{"formula": "Bi2GaHf6", "sg": "P-62m", "xc": "SevenNet-l3i5 (machine-learned potential)", "remark": "doubtful: it relaxed to a cell whose proportions differ from the given one's by over 8%", "lowest optical phonon at the zone centre (negative if imaginary) [cm⁻¹]": 50.86}
{"formula": "TaWS3Se", "sg": "Pm", "xc": "rVV10", "lowest optical phonon at the zone centre (negative if imaginary) [cm⁻¹]": 105.3}
{"formula": "Ag7Au2", "sg": "P-62m", "xc": "EAM (force field)", "lowest optical phonon at the zone centre (negative if imaginary) [cm⁻¹]": 22.52}
{"formula": "LaPd2Sn2", "sg": "C2/m", "xc": "DFT-PBEsol", "lowest optical phonon at the zone centre (negative if imaginary) [cm⁻¹]": 13.67}
{"formula": "Au2CuTa", "sg": "P4mm", "xc": "EAM (force field)", "lowest optical phonon at the zone centre (negative if imaginary) [cm⁻¹]": 58.28}
{"formula": "strontium hexafluorogermanate (SrGeF6)", "sg": "R-3m", "xc": "optB88-vdW", "lowest optical phonon at the zone centre (negative if imaginary) [cm⁻¹]": -62.96}
{"formula": "PtS6SnTi", "sg": "R3", "xc": "rVV10", "lowest optical phonon at the zone centre (negative if imaginary) [cm⁻¹]": 29.10}
{"formula": "NiRuSi2Sr", "sg": "I-4m2", "xc": "DFT-PBEsol", "lowest optical phonon at the zone centre (negative if imaginary) [cm⁻¹]": 150.0}
{"formula": "Au4LaMg2Zn", "sg": "R-3m", "xc": "DFT-PBEsol", "lowest optical phonon at the zone centre (negative if imaginary) [cm⁻¹]": 44.09}
{"formula": "Mg4HfAg5", "sg": "P4/mmm", "xc": "SevenNet-l3i5 (machine-learned potential)", "lowest optical phonon at the zone centre (negative if imaginary) [cm⁻¹]": 37.13}
{"formula": "Ag8Sn3", "sg": "C2/m", "xc": "DFT-PBEsol", "lowest optical phonon at the zone centre (negative if imaginary) [cm⁻¹]": 44.87}
{"formula": "As2In5N2Sb", "sg": "Cm", "xc": "DFT-PBEsol", "lowest optical phonon at the zone centre (negative if imaginary) [cm⁻¹]": 35.73}